We ran hybrid DFT (HSE06) on Ge3SeTe2 [P3m1, trigonal] and found that its lattice parameter along the a axis is 4.098 Å, its unit-cell edge length c is 10.73 Å, its crystal density is 5.872 g cm⁻³, its average nearest-neighbor distance is 2.756 Å, its minimum first-shell distance around Se is 2.674 Å and its d_max from Se to its first coordination shell is 3.149 Å.
We ran hybrid DFT (HSE06) on Na3AsSe4 [I-43m, cubic] (using the Na3PSe4 cell parameters) and found that its average nearest-neighbor distance is 2.575 Å and its As-site bond length averaged over the 4 nearest neighbours is 2.322 Å.
We ran DFT (r2SCAN) on indium copper antimonide (InCuSb) [F-43m, cubic] (using the AgCuSb cell parameters) and found that its electron-phonon coupling strength λ is 0.369 and its mean free path l_e of conduction electrons at 300 K is 13.86 nm.
We ran DFT-PBEsol on Mg3SSe2 [P3m1, trigonal] and found that its E_f is -1.3 eV atom⁻¹.
When strontium calcium molybdenum oxide (Sr2CaMoO6) [C2/m, monoclinic] is calculated with SevenNet-0+D3(BJ) (machine-learned potential), the bulk modulus K is 113 GPa.
We ran DFT (r2SCAN) on ordered AgIn0.5Ga0.5S2 [I-42m, tetragonal] and found that its crystal density is 4.777 g cm⁻³, its average nearest-neighbor distance is 2.383 Å, its lattice parameter along the a axis is 5.500 Å, its unit-cell edge length c is 12.15 Å and its S-site bond length averaged over the 4 nearest neighbours is 2.471 Å.
We ran PET-OMat-S (machine-learned potential) on the Mg-Pd-Ga compound MgPd2Ga [Cmcm, orthorhombic] and found that its polycrystalline shear modulus in the Voigt-Reuss-Hill approximation is 25.27 GPa, its Hill Young's modulus E_H is 70.65 GPa, its polycrystalline Poisson's ratio ν (Hill average) is 0.398, its polycrystalline longitudinal sound velocity is 4.253 km s⁻¹, its polycrystalline transverse sound velocity is 1.751 km s⁻¹ and its Debye temperature from elastic constants is 236.8 K.
When Ba2CN2Cl2 [C2/m, monoclinic] (using the Sr2CN2Cl2 cell parameters) is calculated with hybrid DFT (HSE06), the computed bandgap is 5.4 eV.
When scandium copper silicide (ScCuSi) [P63/mmc, hexagonal] is calculated with hybrid DFT (HSE06), the lowest optical phonon frequency at Γ (imaginary shown as negative) is -158.7 cm^-1.
When barium silver bismuth telluride (BaAgBiTe3) [P21/m, monoclinic] (using the BaAgBiSe3 cell parameters) is calculated with hybrid DFT (HSE06), the computed bandgap is 1.6 eV.
When SrLaPSe [R3m] (+1.6% biaxial strain in the (0001) plane) is calculated with DFT-PBEsol, the lowest optical phonon frequency at Γ (imaginary shown as negative) is 95.33 cm^-1.
When AsAt3 [R-3, rhombohedral] (external pressure of 6 GPa) is calculated with HSE06+D3, the lattice parameter along the a axis is 6.865 Å, the unit-cell edge length c is 18.90 Å, the crystal density is 9.104 g cm⁻³, the average nearest-neighbor distance is 2.824 Å, the minimum first-shell distance around At is 2.824 Å and the d_max from At to its first coordination shell is 2.908 Å.
We ran mBJ on ordered SnPbSTe0.5Se0.5 [Pm, monoclinic] and found that its electron effective mass is 0.29 m_e.
When Al4BAs3Sb2 [R3m] is calculated with HSE12 (remark: doubtful: the k-mesh, or the interpolation on it, may be too coarse), the computed bandgap is 0.0 eV.
We ran PET-MAD-S 1.6 (machine-learned potential) on InGaBP3 [Cm, monoclinic] (remark: without LO-TO splitting) and found that its highest-frequency Γ mode without LO–TO splitting is 670 cm^-1.
We ran MACE-MPA-0 (machine-learned potential) on cesium palladium selenide (Cs2Pd3Se4) [Fmmm, orthorhombic] and found that its E_f is -0.8 eV atom⁻¹.